Computed values

compound, symmetry, case, experiment, functional, remark, result
Cd2Zn3Te5, Cm, "Al substituting for Cd (site 2 of 2), 1 in 6", "Cd0.4Zn0.6Te (alloy, zincblende, F-43m): optical gap 1.7 eV (film, direct, thermally evaporated, annealed at 400 C in Ar, UV-VIS-NIR spectroscopy)", HSE06, -, calculated largest eigenvalue gap in the neighborhood of the Fermi level 1.770 eV; calculated occupied-unoccupied gap 0.000 eV
monoclinic Cr3Mo3W6C2N10, "Cm, No. 8", -, -, GGA-PBEsol, -, average distance between N and its 6 nearest neighbours 2.138 Å; average distance between C and its 6 nearest neighbours 2.130 Å
cubic Ir3Ru, "Pm-3m, No. 221", "(111) slab, 8.8 Å film", -, HSE06, doubtful, D(E) averaged from about 0.2 eV below to about 0.2 eV above EF 0.831 states/eV per atom
MgCd4O5, I-4, "(100) surface, 15.7 Å film", -, GGA-PBEsol, -, CBM depth below vacuum 5.6 eV
tetragonal Zn7NiY2, "P-4m2, No. 115", "neutral point defect Zn_i, 30-atom cell, from the pure elements", -, r²SCAN, -, E_f 0.5 eV
monoclinic TaScS4, "P2/m, No. 10", "isolated sheet, 1 layer", -, r2SCAN+D3(BJ), -, E_f -1.5 eV per atom
tetragonal WTi2, "I4/mmm, No. 139", "(110) slab, 9.0 Å film", -, HSE06, -, E_vac − EF 4.7 eV
hexagonal niobium(IV) selenide, "P-6m2, No. 187", "point defect Ir_Nb (site 1 of 3), 1 in 12", -, rVV10, -, D(E) averaged from about 0.4 eV below to about 0.4 eV above EF 0.683 states/eV per atom
monoclinic AuSc4SeS2, "P2/m, No. 10", "neutral point defect N_i, 32-atom cell, from the pure elements", -, r2SCAN+SOC, doubtful: it includes the strain energy of another functional's geometry, E_f -0.2 eV
tetragonal RhLaP, "I4_1md, No. 109", "(110) slab, 7.2 Å film", -, MS-PBEl, -, D(E) averaged from about 0.2 eV below to about 0.2 eV above EF 0.461 states/eV per atom
tetragonal CuTiZr, "P4/nmm, No. 129", -, -, MACE-MPA-0 (machine-learned potential), -, mean atomic volume 17 Å³ per atom
Y3ZnGa2, -, "(110) film, about 10 Å thick, with In for the outermost Ga", -, r²SCAN, -, E_vac − EF 3.6 eV